Q: What does r2SCAN+rVV10 shifted to the HSE06 gap give for C6H6KLiO7 (P-1, no. 2)?
A: The refractive index at 589 nm (at 20° from a) is 1.55, the refractive index at 589 nm (at 21° from b) is 1.60 and the refractive index at 589 nm (at 25° from c) is 1.68.

Q: What does r2SCAN+U shifted to the HSE06 gap give for Sr2YWO6 (P21/c, no. 14)?
A: The refractive index at 589 nm (perpendicular to the ab plane) is 1.77, the refractive index at 589 nm (along b) is 1.95 and the refractive index at 589 nm (along a) is 1.98.

Q: What does r2SCAN+U shifted to the HSE06 gap give for FrZnCrF6 (Imma, no. 74)?
A: The refractive index at 589 nm (along a) is 1.56, the refractive index at 589 nm (along b) is 1.54 and the refractive index at 589 nm (along c) is 1.56.

Q: What does r2SCAN shifted to the HSE06 gap give for LiCaGaN2 (P21/c)?
A: The refractive index at 589 nm (along b) is 2.32, the refractive index at 589 nm (at 15° from c) is 2.33 and the refractive index at 589 nm (at 15° from a) is 2.38.

Q: What does r2SCAN+rVV10 shifted to the HSE06 gap give for C10H10Br2O2 (Cc, no. 9)?
A: The refractive index at 589 nm (at 44° from a) is 1.62, the refractive index at 589 nm (along b) is 1.85 and the refractive index at 589 nm (at 31° from c) is 2.30.

Q: What does r2SCAN+rVV10 shifted to the HSE06 gap give for CsLiHgBr4 (P21/m)?
A: The refractive index at 589 nm (at 20° from c) is 1.85, the refractive index at 589 nm (along b) is 1.95 and the refractive index at 589 nm (at 35° from a) is 2.02.

Task: estimate the r2SCAN shifted to the HSE06 gap result for Ti2Pd2InBi (I-42d).
Answer: refractive index at 589 nm (across c) 4.39 and refractive index at 589 nm (along c) 4.44

Task: estimate the r2SCAN+rVV10 shifted to the HSE06 gap result for RbCeZnSe3 (Cmcm, no. 63).
Answer: refractive index at 589 nm (along a) 2.21, refractive index at 589 nm (along b) 2.09 and refractive index at 589 nm (along c) 2.20

Q: What does r2SCAN shifted to the HSE06 gap give for Ca2[B3O4(OH)4]Cl (P21/c)?
A: The refractive index at 589 nm (at 28° from a) is 1.64, the refractive index at 589 nm (along b) is 1.64 and the refractive index at 589 nm (at 24° from c) is 1.67.

Q: What does r2SCAN+U shifted to the HSE06 gap give for NaLi2VF6 (R3, no. 146)?
A: The refractive index at 589 nm (across c) is 1.45 and the refractive index at 589 nm (along c) is 1.44.

Q: What does r2SCAN shifted to the HSE06 gap give for Cs2Ca2NpO6 (C2/m, no. 12)?
A: The refractive index at 589 nm (perpendicular to the ab plane) is 1.79, the refractive index at 589 nm (along a) is 1.85 and the refractive index at 589 nm (along b) is 1.86.

Q: What does r2SCAN shifted to the HSE06 gap give for Ag6Si2O7 (P2/c, no. 13)?
A: The refractive index at 589 nm (at 26° from c) is 2.31, the refractive index at 589 nm (at 51° from a) is 2.38 and the refractive index at 589 nm (along b) is 2.40.

Q: What does r2SCAN+U shifted to the HSE06 gap give for Fe(SeO3)F (P21/c)?
A: The refractive index at 589 nm (along b) is 1.91, the refractive index at 589 nm (nearly perpendicular to the bc plane) is 2.03 and the refractive index at 589 nm (at 5° from c) is 2.11.

Q: What does r2SCAN+U+rVV10 shifted to the HSE06 gap give for CsCrH2F6 (C2/c, no. 15)?
A: The refractive index at 589 nm (along a) is 1.45, the refractive index at 589 nm (perpendicular to the ab plane) is 1.49 and the refractive index at 589 nm (along b) is 1.50.

Q: What does r2SCAN+rVV10 shifted to the HSE06 gap give for Sr2GeS4 (P21/m)?
A: The refractive index at 589 nm (along b) is 2.26, the refractive index at 589 nm (perpendicular to the bc plane) is 2.27 and the refractive index at 589 nm (along c) is 2.30.

Q: What does r2SCAN shifted to the HSE06 gap give for LiNb3Rh4Bi4 (I-42m, no. 121)?
A: The refractive index at 589 nm (across c) is 6.66 and the refractive index at 589 nm (along c) is 6.25.

Q: What does r2SCAN+U shifted to the HSE06 gap give for Ba2Co2F11 (P32, no. 145)?
A: The refractive index at 589 nm (across c) is 1.58 and the refractive index at 589 nm (along c) is 1.63.

Q: What does r2SCAN+rVV10 shifted to the HSE06 gap give for C14H16B2FeO4 (C2/m, no. 12)?
A: The refractive index at 589 nm (along b) is 1.69, the refractive index at 589 nm (at 6° from a) is 1.74 and the refractive index at 589 nm (nearly perpendicular to the ab plane) is 1.79.

Q: What does r2SCAN+rVV10 shifted to the HSE06 gap give for C14H26NiO6 (P-1, no. 2)?
A: The refractive index at 589 nm (at 52° from a) is 1.55, the refractive index at 589 nm (at 39° from b) is 1.69 and the refractive index at 589 nm (at 39° from a) is 1.78.

Q: What does r2SCAN+rVV10 shifted to the HSE06 gap give for Cs3Sm2TbSe6 (C2/m, no. 12)?
A: The refractive index at 589 nm (perpendicular to the ab plane) is 2.36, the refractive index at 589 nm (along a) is 2.48 and the refractive index at 589 nm (along b) is 2.48.

Task: estimate the r2SCAN+rVV10 shifted to the HSE06 gap result for C13H13N5O (P-1).
Answer: refractive index at 589 nm (at 50° from c) 1.71, refractive index at 589 nm (at 40° from a) 1.91 and refractive index at 589 nm (at 42° from c) 2.01

Q: What does r2SCAN shifted to the HSE06 gap give for Pd(PO4)(OH) (P-1, no. 2)?
A: The refractive index at 589 nm (at 15° from b) is 2.51, the refractive index at 589 nm (at 16° from a) is 2.57 and the refractive index at 589 nm (at 17° from c) is 2.66.

As measured, Ba3(BO3)2 (phase not stated) has a refractive index of 1.756 (at 589 nm, least principal value) and a refractive index of 1.768 (at 589 nm, greatest principal value).
Q: What does r2SCAN shifted to the HSE06 gap give for Ba3(BO3)2 (Pnnm, no. 58)?
A: The refractive index at 589 nm (along a) is 1.74, the refractive index at 589 nm (along b) is 1.72 and the refractive index at 589 nm (along c) is 1.74.

Q: What does r2SCAN+U+rVV10 shifted to the HSE06 gap give for TiNbI6 (C2/m, no. 12)?
A: The refractive index at 589 nm (along c) is 1.47, the refractive index at 589 nm (along a) is 2.44 and the refractive index at 589 nm (along b) is 2.46.

Task: estimate the r2SCAN shifted to the HSE06 gap result for Ba2BiTcO6 (I4/m).
Answer: refractive index at 589 nm (across c) 2.80 and refractive index at 589 nm (along c) 2.74

Task: estimate the r2SCAN shifted to the HSE06 gap result for Sc2Si9B36C (Cm, no. 8).
Answer: refractive index at 589 nm (at 27° from c) 3.58, refractive index at 589 nm (along b) 3.87 and refractive index at 589 nm (at 42° from a) 3.97

Task: estimate the r2SCAN shifted to the HSE06 gap result for NaCu4O(PO4)2Cl (P21/c, no. 14).
Answer: refractive index at 589 nm (at 33° from c) 1.85, refractive index at 589 nm (at 52° from a) 1.89 and refractive index at 589 nm (along b) 1.90

Task: estimate the r2SCAN+rVV10 shifted to the HSE06 gap result for CaSn2Se3 (Immm, no. 71).
Answer: refractive index at 589 nm (along a) 5.07, refractive index at 589 nm (along b) 4.79 and refractive index at 589 nm (along c) 4.37

Task: estimate the r2SCAN+rVV10 shifted to the HSE06 gap result for La2InGaSe5 (Cmc21).
Answer: refractive index at 589 nm (along a) 3.36, refractive index at 589 nm (along b) 3.17 and refractive index at 589 nm (along c) 3.18

Task: estimate the r2SCAN+rVV10 shifted to the HSE06 gap result for Rb2TcI2Br4 (C2/m, no. 12).
Answer: refractive index at 589 nm (at 6° from c) 2.31, refractive index at 589 nm (along b) 2.31 and refractive index at 589 nm (nearly perpendicular to the bc plane) 2.57

Q: What does r2SCAN shifted to the HSE06 gap with spin–orbit coupling give for KAgTeCl6 (P312, no. 149)?
A: The refractive index at 589 nm (across c) is 2.07 and the refractive index at 589 nm (along c) is 2.00.

Q: What does r2SCAN shifted to the HSE06 gap give for LaAu2O4 (I41/a)?
A: The refractive index at 589 nm (across c) is 2.49 and the refractive index at 589 nm (along c) is 2.93.